Computed values

With r2SCAN+rVV10, we obtain for BiInAu3 (P21/c) (along: 1 0 0) an ideal tensile strength of 1.8 GPa and a tensile strain at maximum stress of 10 %.